According to DFT (PBE), SrAlP in P4/nmm (on the lattice of SrSnP) has a density of states N(E) averaged over approximately EF ± 0.2 eV of 0.206 states/eV per atom.

At the MACE-MPA-0 (machine-learned potential) level, ordered Hf0.5Zr0.5C in P4/mmm, tetragonal shows a single-crystal elastic constant C44 of 195.7 GPa, a Hill-averaged Poisson ratio of 0.216, a vL (polycrystal) of 7.563 km/s, a speed of sound (shear waves, polycrystal) of 4.551 km/s and an elastic Debye temperature θD of 639.1 K.

According to HSE06@PBE, ordered Hf0.5Zr0.5S2 in Pmmn, orthorhombic has a calculated Eg^dir of 1.825 eV.

According to PET-OMat-S (machine-learned potential), Mn2Co4GeSb in R-3m, rhombohedral has a ΔHf of -0.17 eV/atom.

At the HSE06 hybrid DFT level, Ca3Ag8 in Im-3m, cubic shows a calculated E_gap of 0.00 eV.

According to HSE06 hybrid DFT, anatase titania in I4_1/amd, tetragonal (at 8 GPa) has a calculated Eg^dir of 3.983 eV. Experiment gives TiO2 (anatase, I41/amd) at ambient pressure a smallest direct gap of 3.5 eV.

At the GFN1-xTB (tight binding) level, ordered In0.25Ga0.75N in Pm, monoclinic (+2% uniaxial strain along [010]) shows a strain-induced change in total energy of 2.159 meV atom⁻¹ and an applied uniaxial stress (σ > 0 for tension) of 2.457 GPa.

At the DFT (PBE) level, HfVN2 in P-6m2, hexagonal shows a density of states N(E) averaged over approximately EF ± 0.2 eV of 0.470 states/eV per atom and an avg. Fermi velocity vF of 3.130 10⁵ m/s.